Calculated properties

Q: What does r2SCAN+rVV10//rev-vdW-DF2 give for the reaction Ru(C2H5)Cp(CO)2* → Ru(C2H4)Cp(CO)2* + H* on Ru(10-11) (remark: the same calculation in rev-vdW-DF2 missed its lab check)?
A: The activation barrier from the adsorbed reactant is 0.51 eV and the energy of the transition state relative to the gas-phase reactant is -3.40 eV.